Simulation summary

With BEEF-vdW on rescaled rev-vdW-DF2 geometries, we obtain for subsurface interstitial H under the Ru(10-10) surface (the most weakly bound atom of an adsorbed layer of 14.4 H atoms/nm² (10 per cell), with the others left on the surface, most stable site 2.15 to 4.3 Å deep) (remark: the same calculation in rev-vdW-DF2 missed its lab check on pure metals) a ΔE relative to on-surface H of 0.66 eV. Calculations on an interstitial H atom beneath the TaSi₂(10-12) surface with Si termination (weakest-bound H at 9.8 atoms/nm² (10/cell), most stable subsurface site at depth ≤ 2.15 Å, others still adsorbed) with rev-vdW-DF2 (remark: this method missed its lab check on pure metals; metastable, as a structure with another adatom moved lies lower; reference state: metastable, as a structure with another adatom moved lies lower) yield a ΔE relative to on-surface H of 0.92 eV. With rev-vdW-DF2, we obtain for H absorbed interstitially just under the (0001) surface of Ti (areal hydrogen concentration 1.9 nm⁻², lowest-energy configuration with the atom 2.15–4.3 Å below the surface) (remark: this method missed its lab check on pure metals; magnetic, but relaxed without spin) a ΔE relative to on-surface H of 0.56 eV.